Calculations on the F_O defect in a-In-Zn-O (In/Zn = 1/2) (at an O site originally bonded to Zn at 1.93 Å, Zn at 2.07 Å, Zn at 2.07 Å, Zn at 2.15 Å, Zn at 2.16 Å, Fermi level at the conduction band minimum, against ½F2 and ½O2) with DD-PBE0 (remark: a learned potential made the glass; not checked against measurements; one site in one model) yield an E^f (q = +1) of -1.01 eV.
With ωB97M-V//ωB97X-D3(BJ), we obtain for the reactant complex of the gas-phase ligand exchange Ru(acac)2(CO)2 + AlCl3 → Ru(acac)Cl(CO)2 + Al(acac)Cl2 (singlet; acac: acetylacetonate) (remark: not checked against measurements) a ΔH_298 with respect to the isolated reactants of -148.9 kJ mol⁻¹.
With PBEsol on HSE06 geometries, we obtain for the (C_O + Mg_Zr) complex in monoclinic ZrO2 (charge -1, spin 1/2, on the O site with 3 Zr at a mean 2.09 Å, about C1 symmetry, nucleus: Zr with 6 O at 2.05 to 2.29 Å and 1 C at 2.61 Å, 2.61 Å from the atom with the most spin) (remark: this charge is never the stable one; the isotropic part lacks core polarization) a Zr-91 spin-dipolar hyperfine constant A_dip (A∥ = A_iso + 2A_dip) of -9.04 MHz.
With r2SCAN+rVV10, we obtain for the reaction SiH(NMe2)3 → SiH(NMe2)2* + NMe2* (dissociative adsorption) on clean anatase TiO2(101) (1.16 nm² supercell) a Δμ_z (outward), adsorbed-product state minus pre-step surface of 0.61 e Å.
Calculations on the gas-phase ligand-exchange reaction Ga(C2H5)3 + SiH3N(CH3)2 → Ga(N(CH3)2)(C2H5)2 + SiH3CH2CH3 with transition-state theory with Eckart tunneling on PW6B95-D3(BJ)//ωB97X-D3(BJ) (remark: not checked against measurements) yield a log10 of the high-pressure-limit rate constant (cm³ molecule⁻¹ s⁻¹) at 100 °C of -24.2, a log10 of the high-pressure-limit rate constant (cm³ molecule⁻¹ s⁻¹) at 200 °C of -22.6, a log10 of the high-pressure-limit rate constant (cm³ molecule⁻¹ s⁻¹) at 300 °C of -21.6 and a log10 of the high-pressure-limit rate constant (cm³ molecule⁻¹ s⁻¹) at 400 °C of -20.8.
Calculations on a C atom (in C3H7O; bonded to 3 H and C; one of 2 alike) of reacted acetone (turned into C3H7O (with H from the slab, on Si)) on H–Si(111) (one Si–H bond per top-layer atom) (adsorbate coverage of 0.87 per nm²) with r2SCAN+rVV10 (remark: other products may be lower) yield a bond distance R(C–H) of 1.09 angstrom, a C–C bond length of 1.51 angstrom and a height above the topmost non-hydrogen atom of the adsorbate-free surface of 3.4 angstrom.
With hybrid DFT (HSE06), we obtain for Fe on Ge's site in rutile GeO2 (P42/mnm) (in its lowest form at each charge) (remark: the supercell may bias an open shell's anisotropy; not checked against measurements) a P_min (q = 0), lowest principal value of the elastic dipole tensor P_ij (P > 0 for expansion) of -3.1 eV, an intermediate eigenvalue of the elastic dipole tensor in charge state 0 (positive for lattice expansion) of -2.7 eV and a highest principal component of the elastic dipole tensor, P_max (charge state 0, positive for expansion of the host) of -1.2 eV.
With LAK on r2SCAN geometries, we obtain for a Ga atom (neighbours O at 1.83, 1.86 and 1.96 Å; nearest metal Ga at 2.72 Å; 2.26 Å from the defect) with the most spin in its sphere at an O vacancy holding one H (charge 0; as H on metal; the missing O was bonded to 2 Ga and 1 Zn; nearest metals Ga at 1.7 Å, Zn at 1.9 Å, Ga at 2.3 Å, Zn at 3.0 Å and In at 3.4 Å) in amorphous multicomponent oxide with In, Ga and Zn cations in a mole ratio of 2:1:2 (remark: a learned potential made the glass; it may ionize in a larger cell; this form is never the stable one in HSE06) a N_s↑ − N_s↓ in the atom's PAW sphere of 0.163 electrons, a p-orbital spin population in the atom's PAW sphere of 0.122 electrons and a l = 2 spin population in the atom's PAW augmentation sphere of -0.003 electrons.
With LAK on r2SCAN geometries, we obtain for Mg-doped AlAs (F-43m, 6.8×10²⁰ cm⁻³, 3.12% of Al sites substituted) (non-SOC calculation, ordered array of neutral impurities, host at its undoped r2SCAN lattice constants) (remark: not checked against measurements) a depth of E_F below the valence-band edge for rigid undoped-host bands with the same hole count of 0.146 eV and a Fermi-level DOS of the undoped crystal in the rigid-band approximation (RBA) at the same hole density p of 6.9e+21 per eV per cm³.
Calculations on the etch step Cl2(g) → Cl (on a further Ge) + Cl (on a further Ge), with the surface's Ge-Ge and Ge-Ge parted, and Ge-H formed (the first reaction of Cl2 near the Ge-Ge back bond of (*Ge)2GeCl2; once the site has reacted with 1 HCl) on Ge(111), with one H on each top Ge atom (1.25 nm² cell) with transition-state theory on rev-vdW-DF2//r2SCAN+rVV10 (remark: r2SCAN+rVV10 missed its lab check on barriers; a lower path may exist; another bond may react more easily) yield a log10 of the reaction rate per free site in s⁻¹ from the gas phase at 1 Torr and 25 °C of 2.7, a log10 of the reaction rate per free site in s⁻¹ from the gas phase at 1 Torr and 250 °C of 2.9, a log10 of the reaction rate per free site in s⁻¹ from the gas phase at 1 Torr and 600 °C of 3.2, a log10 of the forward rate constant (s⁻¹) at 25 °C, starting from the adsorbed reactant of 7.1, a log10 of the forward rate constant (s⁻¹) at 250 °C, starting from the adsorbed reactant of 9.5 and a log10 of the forward rate constant (s⁻¹) at 600 °C, starting from the adsorbed reactant of 10.8.
With DFT-PBEsol, we obtain for Pca2₁ Hf0.5Zr0.5O2 with Sc on 12.5% and Mo on 6.25% of the cation sites (fully relaxed at zero stress, one Hf13Zr13Sc4Mo2O64 special quasirandom structure, uniform switching path that exchanges the polar and spacer layers) (remark: the same calculation in r2SCAN+rVV10 missed its lab check; another path to the same state is lower; real films switch at far lower fields) a forward-switching intrinsic E_c, from the steepest gradient of the energy–polarization path of 10.4 MV/cm and an intrinsic E_c from the steepest slope of the path (backward) of 12.2 MV/cm.
With HISS, we obtain for a N_O center in cubic Sc2O3 (total magnetic moment 0 μB for q = +1 and 1 μB for q = 0) (remark: a lower electronic state was found; the carrier changes its orbital on the way; one vibration describes it poorly; such barriers missed their lab check, and real ones can be far lower) a Marcus barrier for electron capture in charge state +1 of 0.06 eV, a classical thermal barrier for hole capture from the 1D configuration-coordinate model, starting charge state 0 of 0.03 eV and an E_b (Marcus), hole capture, q = 0 of 0.10 eV.